DFT results

## chalcopyrite CdGeAs2 (I-42d), (103) surface
r2SCAN+rVV10 results
surface energy: 0.75 J/m2

## SnSb4O12 (101) surface (Pbcn)
r²SCAN results
remark: may be polar
surface energy: 1.04 J/m2